HSE03 run on CrPS₄ [C2/m] finished: magnetic moment = 0.50 μB per atom
DFT-PBE run on Cu₅Ni₂ (112̄0) surface [R3̄m], t_film = 3.8 Å finished: magnetic moment = 0.15 μB per atom